First-principles data

non-crystalline InGaZnO₄, Ga atom (with a share of the trapped electrons; neighbours O at 1.94, 1.95 and 1.97 Å; nearest metal Zn at 2.44 Å; 1.47 Å from the defect) at an O vacancy holding one H (charge -1; as H on metal; the missing O was bonded to 3 In and 1 Ga; nearest metals Ga at 1.5 Å, Zn at 1.9 Å, Ga at 2.2 Å, Zn at 3.2 Å and Ga at 3.3 Å)
functional: DFT-r2SCAN
remark: a learned potential made the glass; metals trap two of the electrons, and in HSE06 such forms are almost never as stable as charge +1
additional s electron count in the atom's sphere compared with its defect-free value: 0.11